Computed values

formula  symmetry  case  functional  remark  energy of substitution [eV]
FeCo2InN  P4/mmm  P substituting for N, 1 in 6  PET-OMat-S (machine-learned potential)  -  0.5
I6RbScTl2  #146  Mg-for-Tl substitution (Mg_Tl) (site 1 of 2), sublattice concentration 1/6  r2SCAN meta-GGA  -  0.2
Al2CGa  #194  Sn-for-Al substitution (Sn_Al), sublattice concentration 1/36  HSE06 hybrid DFT  doubtful  1.9
GeSSe7Sn3  #8  Te-for-Se substitution (Te_Se) (site 6 of 7), sublattice concentration 1/21  r2SCAN+D3(BJ)  -  0.6
BC4CsN4  #15  Cd-for-B substitution (Cd_B), sublattice concentration 1/4  DFT-LDA  doubtful: it includes the strain energy of another functional's geometry  5.8
Al2O3  #60  Se-for-Al substitution (Se_Al), sublattice concentration 1/16  r2SCAN+rVV10  doubtful: it includes the strain energy of another functional's geometry  10.3
Mg2AgInTe4  I-42m  Ga substituting for In, 1 in 4  r2SCAN meta-GGA  -  0.2
Mo3TaW  #107  Nb-for-W substitution (Nb_W), sublattice concentration 1/5  MS0  doubtful: it includes the strain energy of another functional's geometry  -0.3